First-principles data

According to r2SCAN, the (201) surface of CaSrZn in Pnma has a work function Φ of 2.69 eV. According to r2SCAN, the (001) surface of TaNi2 in I4/mmm (no spin) has a work function Φ of 5.12 eV. According to r2SCAN+rVV10, the (401) surface of GaSr<sub>2</sub> in C2/m has a work function Φ of 2.59 eV. At the r2SCAN level, the (211) surface of ReV<sub>3</sub> in Fm-3m shows a work function Φ of 4.06 eV. At the r2SCAN level, the (211) surface of Ta2PtBe2 in P4/mbm shows a work function Φ of 4.51 eV. According to r2SCAN+rVV10, the (20-1) surface of AuNb<sub>2</sub>Se<sub>6</sub> in C2/m has a work function Φ of 5.00 eV. According to r2SCAN, the (011) surface of Ba<sub>2</sub>CuGeSi<sub>2</sub> in Fmmm has a work function Φ of 2.07 eV. According to r2SCAN, the (010) surface of Al<sub>3</sub>Pd<sub>5</sub> in Pbam has a work function Φ of 4.39 eV. At the r2SCAN level, the (110) surface of CuOSc<sub>3</sub> in Cmcm shows a work function Φ of 3.07 eV. At the r2SCAN level, the (121) surface of CoMgNi in Imma shows a work function Φ of 4.07 eV. According to r2SCAN, the (112) surface of VFe2AlB4 in Pmmm has a work function Φ of 4.65 eV. At the PBEsol level, the (110) surface of OTi<sub>3</sub>Zn in Pm-3m shows a work function Φ of 3.07 eV. At the r2SCAN level, the (131) surface of CrPt<sub>5</sub> in Cmmm shows a work function Φ of 5.38 eV. According to r2SCAN, the (411) surface of Zr3P in P42/n has a work function Φ of 3.72 eV. At the r2SCAN level, the (110) surface of Ca<sub>3</sub>Sn<sub>5</sub> in Cmcm shows a work function Φ of 3.55 eV. According to r2SCAN, the (001) surface of Ca2LaSi4 in Immm has a work function Φ of 1.91 eV. At the r2SCAN level, the (10-14) surface of CTeY<sub>2</sub> in R-3m shows a work function Φ of 3.64 eV. At the r2SCAN level, the (201) surface of CoLaNi<sub>4</sub> in Cmmm shows a work function Φ of 3.60 eV. According to r2SCAN, the (114) surface of Co<sub>4</sub>SiTc<sub>3</sub> in I4/mmm has a work function Φ of 4.89 eV. According to r2SCAN, the (010) surface of FeGa<sub>3</sub>Mn<sub>2</sub> in Cmce has a work function Φ of 4.59 eV. At the r2SCAN level, the (21-30) surface of LaPd<sub>5</sub> in P6/mmm shows a work function Φ of 3.90 eV. According to r2SCAN, the (0001) surface of CMo<sub>2</sub> in P-31m has a work function Φ of 5.10 eV. Experimentally, CMo2 (phase not stated) has a work function of 4.74 eV. According to r2SCAN+rVV10, the (21-31) surface of Au<sub>5</sub>Ba in P6/mmm has a work function Φ of 3.93 eV. According to r2SCAN, the (10-15) surface of Al<sub>3</sub>B<sub>10</sub>Mg<sub>2</sub> in P6/mmm has a work function Φ of 4.01 eV.